formula & space group & system & method & remark & result \\
\hline
Er-doped polar orthorhombic Hf$_{0.5}$Zr$_{0.5}$O$_{2}$ (Pca2₁) with Er on 6.25% of cation sites and charge-compensating vacancies on 1.56% of O sites & - & (111) film at -2% biaxial strain, one quasi-random Hf15Zr15Er2O63 cell & DFT (PBEsol) & not checked against measurements & mean static relative permittivity at constant strain 23.2; static dielectric constant perpendicular to the film plane at constant strain 23.9; mean electronic dielectric constant 5.26; static dielectric constant along the long a axis at fixed strain 20.0; static dielectric constant along b at fixed strain 24.5; static dielectric constant along the polar c axis at fixed strain 25.0 \\
Ru(0001), with a quarter layer of O in hcp hollows (2×2) & - & surface Ru atom (bonded to 9 Ru, and to O of the adsorbate; 1.2 Å below the adsorbate-free surface's top heavy atom) beside intact adsorbed O2, coverage 0.99 per nm² & r²SCAN on r²SCAN+rVV10 geometries & at best metastable, as a reacted form is lower & ground-state Bader charge of Ru 0.26 e; Bader charge on core-ionised Ru, counting the hole's positive charge -0.06 e \\
the reaction POF3* → PF3* + O* on Ir(111) & - & - & rev-vdW-DF2 & not checked against measurements & ΔE$_{rxn}$ (species adsorbed separately) -0.75 eV \\
amorphous mixed oxide of indium, gallium and zinc in the atomic proportions 2:3:1 & - & O atom (bonded to 3 In and 1 Ga; 3.78 Å from the defect) at interstitial H (charge -1; as H on metal; nearest metals In at 1.8 Å, In at 2.1 Å, Ga at 2.9 Å, In at 3.0 Å and Ga at 3.4 Å) & LAK on r²SCAN geometries & such values missed their lab check; a learned potential made the glass; usually not the lowest form at this charge & ¹⁷O quadrupole coupling constant (C_Q) -2.38 MHz \\
zircon-type hafnium(IV) silicate & - & Hf vacancy defect (VHf), charge +1, spin 1/2, about C1 symmetry, nucleus: O with 1 Si at 1.70 Å and 1 Hf at 2.34 Å, with the most spin & HSE06 hybrid DFT & the state is in doubt & a$_{iso}$(¹⁷O) -42.6 MHz; electron–nuclear dipolar coupling constant T for ¹⁷O (A∥ = A$_{iso}$ + 2T) -130 MHz; ¹⁷O C$_{Q}$ -14.4 MHz; nuclear quadrupole coupling asymmetry η 0.33; Voronoi spin population of the atom 0.876 electrons; N$_{s}$↑ − N$_{s}$↓ in the atom's PAW sphere 0.012 electrons \\
amorphous mixed oxide of indium, gallium and zinc in the atomic proportions 2:1:3 & - & Ga atom (bonded to 4 O; 3.44 Å from the defect) at an O vacancy (charge +2; the missing O was bonded to 1 In, 1 Ga and 2 Zn; nearest metals Zn at 2.1 Å, Zn at 2.2 Å, In at 2.4 Å, Ga at 2.5 Å and In at 3.0 Å) & r2SCAN meta-GGA & such values missed their lab check; a learned potential made the glass & C_Q (e²qQ/h) of ⁷¹Ga 24.1 MHz; asymmetry parameter of the nuclear quadrupole interaction 0.54 \\
B$_{13}$C$_{2}$ & R$\bar{3}$m & r2SCAN structure & LAK & - & G/A (ballistic) across (0001) 0.508 ×10¹⁵ S/m²; G/A (ballistic) across (10$\bar{1}$0) 0.357 ×10¹⁵ S/m²; G/A (ballistic) across (11$\bar{2}$0) 0.353 ×10¹⁵ S/m²; G/A (ballistic) across (10$\bar{1}$1) 0.373 ×10¹⁵ S/m² \\
amorphous mixed oxide of indium, gallium and zinc in the atomic proportions 1:2:1 & - & Zn atom (bonded to 5 O; 2.48 Å from the defect) at interstitial H (charge -1; as a hydroxyl; nearest metals Ga at 2.4 Å, Zn at 2.5 Å, Zn at 2.5 Å, In at 2.6 Å and Ga at 2.8 Å) & HSE06 on r²SCAN geometries & such values missed their lab check; a learned potential made the glass; metals trap two of the electrons, and in HSE06 such forms are almost never as stable as charge +1; the sign means little, as η is near 1 & electric quadrupole interaction constant C_Q(⁶⁷Zn) -22.9 MHz \\
gaseous ZrCpH3⁻ & - & doublet, anion of: (cyclopentadienyl)trihydridozirconium & ωB97X-D3(BJ) & - & charge on the Zr atom from Hirshfeld population analysis (HPA) 0.16 e; Hirshfeld charge on the Cp ligand -0.39 e; lowest partial atomic charge (Hirshfeld) on a lone hydrogen attached to the central zirconium -0.28 e; maximum partial charge (Hirshfeld) of any monatomic H ligand on the central Zr -0.25 e; Hirshfeld spin population on the Zr atom 0.72; Cp spin population (Hirshfeld) 0.22 \\
polar orthorhombic (space group No. 29) HfO$_{2}$ co-substituted with Al (12.5% of cation sites) and Ti (6.25% of cation sites) plus compensating O-site vacancies (3.12% of O sites) & - & stress-free, one quasi-random Hf26Al4Ti2O62 cell & r²SCAN+rVV10 & the polar phase is strongly distorted & ECN of O 3.1; mean bond length of oxygen atoms 2.064 Å \\
low-density amorphous InGaZnO$_{4}$ (4.75 g/cm³) & - & O atom (bonded to 2 In and 1 Ga; 2.34 Å from the defect) at interstitial H (charge +1; as a hydroxyl; nearest metals In at 2.5 Å, In at 2.6 Å, In at 2.7 Å, Zn at 2.9 Å and Ga at 3.2 Å) & HSE06 on r²SCAN geometries & such values missed their lab check; a learned potential made the glass & ¹⁷O quadrupole coupling constant (C_Q) 5.19 MHz \\
gas-phase ion-pair dissociation e⁻ + TiHCl → TiCl⁺ + H⁻ + e⁻ & - & - & ωB97M-V//ωB97X-D3(BJ) & not checked against measurements & minimum energy thermochemically required for the reaction at 0 K 9.00 eV \\